Calculated properties

r²SCAN + one-dimensional multiphonon theory with HSE06 coupling gives Pd on Mg's site in MgO in Fm-3m (net spin 2 μB at charge 0 and 1 μB at charge -1) (remark: from an extrapolated curve; depends on where the coupling is taken; such values missed their lab check badly, and real capture can be far faster) a direct multiphonon capture cross-section at 300 K (electron capture at charge 0) of 8.7e-16 cm².